| Compound | Symmetry | Functional | Result |
|---|---|---|---|
| BaBe$_{2}$Al$_{2}$HfO$_{8}$ | P$\bar{3}$ | hybrid DFT (HSE06) | total magnetic moment per atom 0.00 Bohr magnetons per atom |
| SmPd6In | I4/mmm | DFT (PBEsol) | energy to promote an f electron to empty band states (Hubbard-I limit) 4.8 eV |
| CsV$_{2}$OS$_{2}$ | P4/mmm | DFT (r2SCAN) | formation energy per atom -1.78 eV/atom |
| ErMg2 | P63/mmc | DFT (PBE) | theoretical density 4.68 g/cm³; ΔE vs. competing phases -2 meV per atom; DOS at the Fermi level 1.04 per eV per atom |